Simulation summary

Mg2Cd2SnSiO8 [Imm2] was studied in r2SCAN, where its energy of mixing from Mg4SnSiO8 and Cd4SnSiO8 in the F-43m structure equals 42.18 meV/atom.